Computed values

Br4 I2 Nb1 O2 Ta1 (Cm) was studied in SevenNet-l3i5+D3(BJ) (machine-learned potential) (remark: doubtful: the cell and its end members may not have kept one structure), where its energy of mixing from NbOBr2I and TaOBr2I in the C2/m structure equals -0.362 meV/atom.